Simulation summary

W diffusion along the (11-21)[1-100] symmetric tilt grain boundary in hcp Ru; r2SCAN meta-GGA (remark: this method missed its lab check); migration barrier of the pair of substitutional W and a vacancy on Ru sites (along [1-100]): 1.53 eV; migration barrier of the pair of substitutional W and a vacancy on Ru sites (along [11-2-6]): 1.53 eV